With r2SCAN+rVV10, we obtain for a (210)-oriented surface of cubic WC (remark: perhaps lowered by a distortion) a surface formation energy of 1.51 J/m2. In the lab, WC (P-6m2) shows a mean surface energy of 2.8 J/m².